DFT results

1. Ni1 Pt2, (0001)-oriented film, film thickness ~13 Å, {111}-oriented with respect to the parent cubic axes: DFT (LDA) density of states within about 0.2 eV of the Fermi level 1.645 states/eV per atom, spin polarisation near the Fermi level -56.16 %, largest spin moment on one atom 0.883 μB
2. Hf3Ta9In10 (C2/m): DFT-r2SCAN density of states within about 0.4 eV of the Fermi level 0.578 states/eV per atom
3. ordered Zr0.5Ti0.5Se2 (No. 10), Bi on the Se site (next to 2 Ti and 1 Zr), doped with 25% bismuth and biaxially strained by -1.5% in the (100) plane: DFT-r2SCAN density of states within about 0.4 eV of the Fermi level 0.489 states/eV per atom
4. PbLi2Sn (Fm-3m), (110) surface, 7.4 Å film: DFT-PBE mean distance to the nearest neighbour 2.996 Å, distance between the film's outermost nuclei 5.271 Å, shortest distance between two atoms 2.965 Å
5. NiWO4 (P2/c), (001) surface, 9.9 Å film: PBE+U net magnetic moment 0.33 μB per atom
6. (0001)-oriented hexagonal Ni3Sn surface, 8.5 Å thick film: DFT-PBEsol (remark: doubtful: it includes the strain energy of another functional's geometry) surface energy 1.71 J/m²
7. Al1 Ru2 Ta1 (No. 123): DFT (LDA) (remark: doubtful: the average over energy may be far from the value at the Fermi level itself, and can even change the other way) density of states within about 0.4 eV of the Fermi level 0.249 states/eV per atom
8. C54 TiSi2 (Fddd), (001) surface, 6.4 Å film: PBE+rVV10L work function 3.87 eV [experimental value: TiSi2 (Fddd): work function 3.95 eV]
9. Bi1 I2 S2 Sb1 (No. 26), nanosheet, 1-layer: PBE+D3(BJ) cleavage energy 0.56 J/m²
10. C1 N1 Ti2 (No. 166), neutral O interstitial, supercell size: 28 atoms: DFT-PBE density of states within about 0.4 eV of the Fermi level 0.311 states/eV per atom
11. (11-20)-oriented F1 Nb1 Sb1 surface (No. 160), 4.6 Å thick film: DFT-PBEsol surface energy 0.55 J/m²
12. ordered W0.5Mo0.5Se2, neutral W vacancy in a sheet, supercell size: 36 atoms: DFT-r2SCAN (remark: doubtful: the moment doesn't fit the electron count, so bands are partly filled on this k-mesh) net spin moment of the cell 3.05 μB, largest spin moment on one atom 0.296 μB